First-principles data

Compound & Symmetry & Theory & Bulk modulus [GPa] \\
\hline
Ag$_3$Au$_3$Sn$_2$ & Pm & PET-OMat-S (machine-learned potential) & 74 \\